Simulation summary

Cr [Im-3m] was studied in r2SCAN+rVV10, where its DOS within ~0.4 eV of EF equals 0.676 states/eV per atom.
Within PBEsol, a neutral Cu vacancy in ScHfCu [I4mm] (27-atom cell) is found to have a DOS within ~0.4 eV of EF of 1.162 states/eV per atom.
The point defect Vac_Ge⁰ in YIr6Ge3Si [P-6m2] (33-atom cell) was studied in SCAN+rVV10, where its DOS within ~0.4 eV of EF equals 0.407 states/eV per atom.
TiZnIn2 [P4/mmm] was studied in PBEsol, where its DOS within ~0.4 eV of EF equals 0.399 states/eV per atom, its Hill-averaged shear modulus GH equals 56.93 GPa, its isotropic Young's modulus in the Voigt–Reuss–Hill (VRH) scheme equals 142.6 GPa, its elastic stiffness c11 equals 173.4 GPa, its elastic stiffness c12 equals 56.20 GPa and its elastic stiffness c13 equals 59.76 GPa.
Within PBEsol, PuCo2 [Fd-3m] (remark: doubtful) is found to have a DOS within ~0.4 eV of EF of 2.260 states/eV per atom, a spin polarization near the Fermi level of 72.56 % and a largest single-site spin moment (m_max) of 4.482 μ_B.
YCo2SiP [I4mm] was studied in r2SCAN, where its DOS within ~0.4 eV of EF equals 0.458 states/eV per atom, its spin polarization near the Fermi level equals 16.92 % and its largest single-site spin moment (m_max) equals 0.727 μ_B.
Cu substituting for Pt in SrPt2GaAl [I-4m2] (1 in 10) was studied in LDA, where its DOS within ~0.4 eV of EF equals 0.470 states/eV per atom.
Within r2SCAN, the point defect Cl_O (site 2 of 3) in Ba3Ru2O7 [I4/mmm] (14.3% Cl) is found to have a DOS within ~0.4 eV of EF of 0.341 states/eV per atom, a spin polarization near the Fermi level of -51.95 %, a total magnetic moment per cell of 3.238 μ_B and a largest single-site spin moment (m_max) of 1.317 μ_B.
Within MS-B86bl, HfVGaN [P-3m1] is found to have a DOS within ~0.4 eV of EF of 0.494 states/eV per atom.
The point defect Te_i⁰ in Ba2GeTe5 [Cm] (32-atom cell) was studied in BEEF-vdW, where its DOS within ~0.4 eV of EF equals 0.199 states/eV per atom.
IrNi3B2 [C2/m] was studied in PBEsol, where its DOS within ~0.4 eV of EF equals 0.586 states/eV per atom, its Hill-averaged shear modulus GH equals 52.52 GPa, its isotropic Young's modulus in the Voigt–Reuss–Hill (VRH) scheme equals 147.7 GPa, its VRH Poisson's ratio equals 0.406, its aggregate compressional wave velocity VP equals 5.577 km/s and its transverse elastic wave velocity in the polycrystal equals 2.213 km/s.
The point defect B_C in Mg2Sc6C [Fm-3m] (1 in 4) was studied in TM, where its DOS within ~0.4 eV of EF equals 1.091 states/eV per atom.